Calculations on tetragonal Rh$_{5}$PtGa$_{4}$ [P4/mmm] with DFT-r2SCAN yield a Rh 4d partial density of states at the Fermi level per eV per Rh atom of 0.73, a Pt 5d partial density of states at the Fermi level per eV per Pt atom of 1.62, a Ga 4s partial density of states at the Fermi level per eV per Ga atom of 0.014 and a Ga 4p partial density of states at the Fermi level per eV per Ga atom of 0.093. Calculations on rhombohedral MnCo$_{2}$NiGa$_{4}$ [R$\bar{3}$m] with DFT-r2SCAN yield a Mn 3d partial density of states at the Fermi level per eV per Mn atom of 0.28, a Co 3d partial density of states at the Fermi level per eV per Co atom of 0.48, a Ni 3d partial density of states at the Fermi level per eV per Ni atom of 0.24, a Ga 4s partial density of states at the Fermi level per eV per Ga atom of 0.033 and a Ga 4p partial density of states at the Fermi level per eV per Ga atom of 0.15.